| Crystal | Symmetry | Case | Functional | Remark | Result |
|---|---|---|---|---|---|
| hexagonal cobalt | No. 194 | freestanding 1.19 nm (0001) film, 6-atomic-layer slab, ordered O adsorption on the top side at a coverage of 9.6 × 10¹⁴ atoms/cm², conduction along [1-100] at 300 K | PBEsol | not checked against measurements | ballistic conductance divided by width (Gb/W) 15.1 G₀/nm; ballistic conductance per unit area 0.984 ×10¹⁵ S/m²; ballistic G/A as a fraction of the bulk value 0.905; conductivity relative to bulk at the same constant relaxation time 0.651; majority-spin fraction of the ballistic conductance 41 % |
| Os2Al3 | I4/mmm | free-standing 2.2 nm thick (110) film, 10 atomic layers, 300 K, current along [1-10] | r2SCAN | not checked against measurements | ballistic conductance divided by width (Gb/W) 14.3 G₀/nm; ballistic conductance per unit area 0.503 ×10¹⁵ S/m²; ballistic G/A as a fraction of the bulk value 0.902; conductivity relative to bulk at the same constant relaxation time 0.553 |